{"compound": "pristine α-Al2O3(0001)", "system": "Al atom (bonded to 3 Cl, and to 3 O of the surface) of intact adsorbed AlCl3, adsorbed at a surface density of 0.73 × 10¹⁴ per cm²", "method": "HSE06 ΔSCF on r2SCAN+rVV10 geometries", "remark": "its lab check passed, but had no case like this", "Al 2p3/2 BE shift from the substrate signal [eV]": 2.06}